derived from the RPA on formation and cohesion (on r2SCAN's orbitals) gives CuNiF7 in Imma a RPA formation energy per F atom of -1.65 eV.